Compound & Space group & Method & Remark & Energy relative to the composition-weighted average of Ba$_{3}$Nb$_{2}$O$_{8}$ and Sr$_{3}$Nb$_{2}$O$_{8}$ in their R-3m forms [meV per atom] \\
\hline
Ba1 Nb2 O8 Sr2 & R3m & DFT (LDA) & doubtful: it includes the strain energy of another functional's geometry & 20.45 \\